Q: What does PBEsol+DMFT give for a Fe dopant on a Pt site (Fe_Pt) in PtAuAgZn [P4mm] (1/8 substitution)?
A: The largest lasting moment of a d shell in the paramagnet is 2.734 μB and the largest instantaneous moment of a d shell is 2.842 μB.

Task: estimate the PBEsol+DMFT result for Fe substituting for Ni in W6PtNi [P4/mmm] (1 in 4).
Answer: largest lasting moment of a d shell in the paramagnet 1.203 μB and largest instantaneous moment of a d shell 2.101 μB

Task: estimate the PBEsol+DMFT result for Sn substituting for Cr in ScIn2CrO6 [R3] (1 in 4).
Answer: largest lasting moment of a d shell in the paramagnet 2.932 μB and largest instantaneous moment of a d shell 3.050 μB

Q: What does PBEsol+DMFT give for gamma′-TiNi₃?
A: The largest lasting moment of a d shell in the paramagnet is 0.093 μB, the largest instantaneous moment of a d shell is 1.613 μB and the mass enhancement of the quasiparticles is 1.196.

Task: estimate the PBEsol+DMFT result for Mn₂FeSn(110) surface [F-43m] (4.2 Å thick layer).
Answer: largest lasting moment of a d shell in the paramagnet 3.938 μB and largest instantaneous moment of a d shell 4.010 μB

Q: What does PBEsol+DMFT give for alpha-V₂O₅ [Pmmn]?
A: The largest lasting moment of a d shell in the paramagnet is 0.035 μB and the largest instantaneous moment of a d shell is 1.462 μB.

Q: What does PBEsol+DMFT give for Ta₂RuFe₃ [P6₃/mmc]?
A: The largest lasting moment of a d shell in the paramagnet is 0.711 μB and the largest instantaneous moment of a d shell is 1.975 μB.

Task: estimate the PBEsol+DMFT result for NbMoO₅ [P4/nmm].
Answer: largest lasting moment of a d shell in the paramagnet 0.337 μB and largest instantaneous moment of a d shell 1.588 μB

Task: estimate the PBEsol+DMFT result for RbMnI₃ [P6₃/mmc].
Answer: largest lasting moment of a d shell in the paramagnet 4.860 μB and largest instantaneous moment of a d shell 4.873 μB

Q: What does PBEsol+DMFT give for PdNi₃(010) surface [C2/m] (5.2 Å thick layer)?
A: The largest lasting moment of a d shell in the paramagnet is 0.829 μB, the largest instantaneous moment of a d shell is 1.040 μB and the mass enhancement of the quasiparticles is 3.724.

Task: estimate the PBEsol+DMFT result for TiP [I4₁md].
Answer: largest lasting moment of a d shell in the paramagnet 0.235 μB, largest instantaneous moment of a d shell 1.611 μB and mass enhancement of the quasiparticles 1.218

Q: What does PBEsol+DMFT give for Cr substituting for Cd in wurtzite CdSe [P63mc] (1 in 18)?
A: The largest lasting moment of a d shell in the paramagnet is 3.960 μB and the largest instantaneous moment of a d shell is 4.031 μB.